Calculations on the initial uptake of MoCl5 after the inhibitor (dimethylamino)trimethylsilane (100 Pa; a layer with a one-molecule gap in each cell wherever it stays) on bare Mo(110) as against amorphous SiO₂ with 4.1 × 10¹⁴ OH/cm² (precursor gas at 10 Pa) with transition-state theory on r2SCAN+rVV10 (no better than guessing on published processes) (remark: this method missed its lab check on sticking probabilities; first steps on ideal surfaces, not a film's selectivity; one patch of a glass that a learned potential made; the slab has a lower form; this approach missed its lab check on selectivity; uptake on Mo(110) may be too high) yield a log10 of the uptake rate on Mo(110) over that on SiO2 (250 °C) of 6.2.